Compound; Symmetry; Case; Method; Remark; Result
TiSiO4; F-43m; at 4 GPa; WC; doubtful; mh* (harmonic average over directions) 1.621 m_e
SiGe; P3m1, #156; +0.75% shear deformation between [11̄00] and [0001]; PBEsol; doubtful: the gap is so narrow that the bands may be inverted; mh* (harmonic average over directions) 0.139 m_e
LiAlS2; Pmmm; -; PBE+D3(BJ); -; mh* (harmonic average over directions) 0.622 m_e
Ba₂AsTaS₆; R3̄, #148; -; PBE; doubtful; mh* (harmonic average over directions) 1.057 m_e
CaBaHf2O6; Amm2; -; mBJ; doubtful; mh* (harmonic average over directions) 2.333 m_e
GeTiO₃; Pm3̄m, #221; -; revPBE; doubtful; mh* (harmonic average over directions) 1.534 m_e
MoWO₆; P2₁/m, #11; (001) in-plane biaxial strain of -1%; rVV10; -; "mh* (harmonic average over directions) 1.717 m_e; E_strain 2.284 meV per atom; mean in-plane stress σ∥ (positive = tensile) -2.886 GPa"
marcasite FeS₂; Pnnm, #58; (001) in-plane biaxial strain of -1.5%; WC; doubtful; mh* (harmonic average over directions) 0.853 m_e
TiSO₅; Pnma, #62; (001) in-plane biaxial strain of +0.8%; PBEsol; doubtful; mh* (harmonic average over directions) 1.614 m_e
AlSc₃InN₅; R3m, #160; -; PBE; -; mh* (harmonic average over directions) 0.607 m_e
SiGe₅N₈; Pm, #6; (001) in-plane biaxial strain of +1.5%; SCAN; doubtful; mh* (harmonic average over directions) 1.463 m_e
NbVLi₂O₆; R3̄, #148; -; PBE+U; -; mh* (harmonic average over directions) 1.968 m_e
ZrHf₃S₆Se₂; Pm, #6; +4.5% biaxial strain parallel to (001), zero out-of-plane strain; LDA; -; "mh* (harmonic average over directions) 0.603 m_e; E_strain 44.32 meV per atom; mean in-plane stress σ∥ (positive = tensile) 6.812 GPa"
MoWS₂Se₂; P3m1, #156; 1 GPa; WC; -; mh* (harmonic average over directions) 0.749 m_e
GeSn5N8; I-4; -; LDA; doubtful; mh* (harmonic average over directions) 0.665 m_e
ZrHf3O8; Immm; -; r2SCAN; -; mh* (harmonic average over directions) 1.930 m_e